Computed values

a single Rh adatom on Rh(111) with In in a quarter of its top layer was studied in transition-state theory on r2SCAN+rVV10 with PBEsol's prefactor (remark: not checked against measurements; the slab's magnetism may be an artefact; the added element's arrangement is assumed), where its k$_{hop}$ per path along the easiest direction (T = 25 °C) equals 19 s⁻¹, its k$_{hop}$ per path along the easiest direction (T = 100 °C) equals 2900 s⁻¹, its k$_{hop}$ per path along the easiest direction (T = 250 °C) equals 900000 s⁻¹ and its k$_{hop}$ per path along the easiest direction (T = 400 °C) equals 2.2e+07 s⁻¹. Within harmonic transition-state theory on optB88-vdW//rev-vdW-DF2, the reaction MoO$_{2}$I$_{2}$* + Zn* → MoO$_{2}$I* + ZnI* on the Mo(110) surface (remark: the same calculation in rev-vdW-DF2 missed its lab check on barriers; a bond is so stretched that an adsorbate may be little more than its pieces; the barrier may be too low, as DFT didn't follow the whole path) is found to have a log10 of the backward rate constant in site⁻¹ s⁻¹ at 300 °C and unit coverages of 2.4. Within PBEsol ΔSCF on r2SCAN geometries, an O atom (bonded to 2 Hf at 2.02 to 2.17 Å and 1 W at 2.07 Å; 2.5 Å from the defect's centre; 1.9 Å into the orthorhombic Hf0.5Zr0.5O2 from the electrode's outer plane that the polarization points away from) at interstitial O (in the electrode's outer plane that the polarization points away from) in a stack of orthorhombic Hf$_{0.5}$Zr$_{0.5}$O$_{2}$ film between (001)-oriented tungsten electrodes, with 6.0 extra oxygen atoms per square nanometer (remark: atoms' shifts narrowly missed their lab check; one small model of the interface; the stack has a lower, rebuilt form; the shift's zero is unsure by a few tenths of an eV) is found to have a core-level O 1s binding-energy shift (relative to the mean line 3 to 5.5 Å from the metal in the orthorhombic Hf0.5Zr0.5O2 without the defect) of -0.67 eV, an initial-state part of the O 1s shift (relative to the mean line 3 to 5.5 Å from the metal in the orthorhombic Hf0.5Zr0.5O2 without the defect) of -0.36 eV and a final-state (screening) part of the O 1s shift (relative to the mean line 3 to 5.5 Å from the metal in the orthorhombic Hf0.5Zr0.5O2 without the defect) of -0.31 eV. intermediate 2 of the aqueous VO(OH)$_{2}$-OVO(OH)$_{2}$ + H$_{3}$PO$_{4}$ reaction (V-O bond breaking, cluster model of V$_{2}$O$_{5}$) (3 further explicit waters, etchant at 1 mol/L, a path on which the metal first binds the new group; at this point: with the bond whole and a new group other than water on the metal) was studied in B3LYP-D4/C-PCM, where its V(central)–O(leaving) bond length equals 2.027 angstrom.